First-principles data

Within TPSS, Hf2SnS3Se3 in R3 is found to have a harmonic average of the effective mass of holes over crystal directions of 0.321 m0. Within vdW-DF3-opt2, tetragonal AlCd2NaS4 in I-42m is found to have a harmonic average of the effective mass of holes over crystal directions of 0.798 m0, an isotropic shear modulus μ (Hill approximation) of 14.44 GPa, an E_Hill of 39.44 GPa, a stiffness matrix element C11 of 73.61 GPa and a stiffness matrix element C12 of 44.58 GPa.